Simulation summary

## homogeneous gas reaction in which MoOF<sub>4</sub> and Zn(C<sub>2</sub>H<sub>5</sub>)<sub>2</sub> swap ligands to yield MoO(C<sub>2</sub>H<sub>5</sub>)F<sub>3</sub> and Zn(C<sub>2</sub>H<sub>5</sub>)F
ωB97X-D3(BJ) results
length of the first reactant's molybdenum–fluorine bond undergoing reaction: 1.84 Å
Mo-F Mayer BO (reacting bond, reactant 1): 0.90
Hirshfeld charge q_Mo in reactant 1: 1.13 e
length of the zinc–carbon bond that reacts in the second reactant: 1.96 Å
second-reactant Mayer bond order for the Zn–C bond that undergoes reaction: 0.97
q(Zn) (Hirshfeld, second reactant): 0.48 e